First-principles data

- KAg2NbS4 in I-42m, no. 121: PBE volume per atom 26 Å^3/atom
- Ge2SbBiTe5 in P3m1, no. 156: LDA average electron effective mass 0.10 m0
- rutile-type CaBr2 in P42/mnm: PBEsol a-axis length 6.740 Å, length of lattice vector c 4.329 Å, crystal density 3.375 g/cm³, average nearest-neighbor distance 2.869 Å, shortest Ca–neighbor distance in the first coordination shell 2.869 Å, largest Ca–ligand distance in the first coordination shell 2.882 Å [measured: CaBr2 (Pnnm): density = 3.4 g/cm³ (298 K)]
- RhPtAl2 in P4/mmm, no. 123: PBEsol wavenumber of the lowest-lying optical phonon at the Brillouin zone centre (negative if imaginary) 104.5 1/cm
- cubic SrHfO3: HSE06@PBE theoretical electronic band gap 5.5 eV [measured: band gap = 6.1 eV (cubic perovskite)]
- zinc-blende Si0.5Ge0.5 in F-43m, no. 216: PBEsol crystal density 3.937 g/cm³, average nearest-neighbor distance 2.398 Å, a-axis length 5.539 Å, smallest separation between any silicon atom and another atom 2.398 Å
- NbOs2Al in Fm-3m, no. 225: MACE-MPA-0 (machine-learned potential) (remark: without LO-TO splitting) highest Γ-point phonon frequency 302 1/cm
- AuCu3O8 in Amm2, no. 38, pressure: 4 GPa: LDA volume per atom 9 Å^3/atom
- LaAl2Pb2 in P-3m1, no. 164: SevenNet-l3i5 (machine-learned potential) elastic stiffness coefficient c44 14.73 GPa, Poisson's ratio νH in the Hill approximation 0.355, aggregate compressional wave velocity VP 3.113 km/s, aggregate shear-wave velocity VS 1.475 km/s, θD from elastic constants 161.1 K
- C3Si7 in I-4m2, no. 119: optB88-vdW (remark: doubtful: it includes the strain energy of another functional's geometry) E_f 0.7 eV per atom
- Pb4SSeTe2 in Pmm2, no. 25: optB86b-vdW hole effective mass mh* harmonically averaged over directions 0.129 m0
- SnSSe in R3m: PBE density of states within about 0.2 eV of the Fermi energy 0.322 states/eV per atom, mean Fermi velocity ⟨vF⟩ 5.577 10⁵ m/s
- TiVFe2 in P4/mmm, no. 123, under uniaxial strain of +1.2% in the [001] direction: PBEsol density of states within about 0.2 eV of the Fermi energy 0.923 states/eV per atom, mean Fermi velocity ⟨vF⟩ 2.528 10⁵ m/s, spin polarization near the Fermi level 57.55 %, maximum spin magnetic moment on a single atom 0.519 μ_B, energy difference ΔE with respect to the unstrained lattice 1.041 meV atom⁻¹, uniaxial normal stress (compression negative) 2.429 GPa
- hexagonal MoSi2, biaxially strained by +2% in the (0001) plane: PBE (remark: doubtful: the gap is so narrow that the bands may be crossed or inverted) theoretical electronic band gap 0.1 eV
- AsAlO3 in R3m: SevenNet-l3i5+D3(BJ) (machine-learned potential) Hill-averaged shear modulus GH 55.45 GPa, Young's modulus (Voigt–Reuss–Hill average) 143.7 GPa, elastic stiffness coefficient c11 256.4 GPa, elastic stiffness coefficient c12 115.2 GPa, elastic stiffness coefficient c13 40.67 GPa, elastic stiffness coefficient c33 185.4 GPa
- LuTe2 in P4/nmm, no. 129: PBE theoretical electronic band gap 0.0 eV
- Sr2TiN2Cl2 in I4/mmm, no. 139: LAK theoretical lowest direct bandgap 0.752 eV
- TaRu2Al in P4/mmm: PBEsol density of states within about 0.2 eV of the Fermi energy 0.239 states/eV per atom, mean Fermi velocity ⟨vF⟩ 4.553 10⁵ m/s
- NaMgAlS3 in C2/c: PBEsol (remark: without LO-TO splitting) highest Γ-point phonon frequency 540 1/cm
- Pb2TiSnO6 in P4/mmm, no. 123: HSE06 theoretical electronic band gap 3.1 eV
- Sn2CGe in P-6m2, no. 187: LDA density of states within about 0.2 eV of the Fermi energy 0.660 states/eV per atom, elastic stiffness coefficient c11 56.56 GPa, elastic stiffness coefficient c12 123.5 GPa, elastic stiffness coefficient c13 52.49 GPa, elastic stiffness coefficient c33 128.9 GPa, elastic stiffness coefficient c44 -5.09 GPa
- CdZn5S6 in P3m1, no. 156, pressure: 1.5 GPa: PBE+D3(BJ) hole effective mass mh* harmonically averaged over directions 0.608 m0
- Ba2TiSnO6 in P4/mmm: HSE06 theoretical electronic band gap 3.3 eV
- Ga4NP3 in P-4m2: rev-vdW-DF2 hole effective mass mh* harmonically averaged over directions 0.144 m0